{"formula": "hydroxylated α-Al2O3(1-102), with 4.1 terminal OH and 4.1 bridging OH per nm²", "case": "ordered monolayer of the aminosilane C10H17NSi (O-H* + R-SiMe2(NMe2) → O-SiMe2R* + HNMe2, R = phenyl)", "xc": "BEEF-vdW on rev-vdW-DF2 geometries", "remark": "this kind of calculation missed its lab check", "packing density with the lower energy per molecule (2.05 vs. 2.74) [molecules/nm²]": 2.05}
{"formula": "α-cristobalite SiO₂(101) with 4.9 NH₂ per nm²", "case": "etch step (*O)3Si(NH2) + HF(g) + H2O(g) → (*O)3SiF + H2O(g) + NH3(g) (HF replacing NH2, with H2O as the proton's relay), 1.63 nm² slab model", "xc": "RPBE//r²SCAN+rVV10", "remark": "not checked against measurements; the surface is metastable, as it has a lower form", "co-adsorption energy of the two reactant molecules (negative if bound) [eV]": -0.73, "energy of the separated products relative to the separated reactants [eV]": -0.78, "ΔE_rxn (separated reactants → separated products, best site found) [eV]": -0.91, "relative energy of the adsorbed product state (separated reactants = 0) [eV]": -1.00, "energy change on desorption of both gaseous product molecules [eV]": 0.22}
{"formula": "amorphous phase of Y₂O₃", "case": "reaction Y-O + NH3 → Y-NH2 + H-O of one molecule with one Y-O bond, minimum from a search over such bonds", "xc": "PBE0-D3(BJ) on r²SCAN+rVV10 geometries", "remark": "the same calculation in r2SCAN+rVV10 missed its lab check on reaction energies; a learned potential made the glass; the search is unsure in glasses with a metal; includes a lasting rearrangement of the glass", "ΔrE relative to the infinitely separated molecule and glass, negative if exoergic [eV]": -0.91}
{"formula": "thermal ALD of CoSi2 on Si-terminated CoSi2(111) from Co(CH2CHCH2)(CO)3, then SiH4, then H2", "case": "doses: 10 Pa for 2 s then 100 Pa for 10 s then 100 Pa for 10 s, with 5 s purges", "xc": "a mean-field microkinetic model on optB88-vdW//rev-vdW-DF2 (worse than guessing on published processes)", "remark": "this model missed its lab check; growth from the precursor alone may be false; the model has no sink for the precursor's carbon, so any that stays limits growth; unlimited, CVD-like growth from an endless supply of gas, with solid C favoured; the amount may depend on the film's assumed reach", "net per-cycle Co growth at 400 °C [atoms/nm²]": 24, "net per-cycle Si growth at 400 °C [atoms/nm²]": 49}